Simulation summary

* Cd₂Zn₄S₅Te (P3): HSE06 lattice parameter a 6.979 Å, c-axis length 6.558 Å, D_calc 4.648 g/cm^3, mean nearest-neighbour distance 2.411 Å, average distance d_avg from Zn to the 4 nearest atoms 2.418 Å
* RbSnCl₃ (P2₁/m), (100) surface plane, film 10.9 angstroms in thickness: PBEsol+D3(BJ) VBM depth below vacuum 6.0 eV
* NaSrBO3 (P21/c), neutral Na vacancy, 48-atom cell, from the pure elements: r2SCAN defect formation enthalpy ΔHf 4.2 eV
* Ta (Im-3m), Re substituting for Ta, 1 in 32: HSEsol electronic DOS in a window of about ±0.4 eV centered on the Fermi energy 1.012 states/eV per atom
* ordered Ge₀.₈Sn₀.₂ (C2/m): PBEsol computed E_gap 0.0 eV
* Ti₈C₃N₂ (C2/m): r2SCAN enthalpy of formation -1.2 eV per atom
* Ti3Ag3S8 (R-3m), neutral Xe interstitial, 28-atom cell: TASK (remark: doubtful: the average over energy may be far from the value at the Fermi level itself, and can even change the other way) electronic DOS in a window of about ±0.4 eV centered on the Fermi energy 0.254 states/eV per atom
* Ta2NbWC3 (R3m), neutral Ta-on-W antisite, 28-atom cell: r2SCAN electronic DOS in a window of about ±0.4 eV centered on the Fermi energy 0.341 states/eV per atom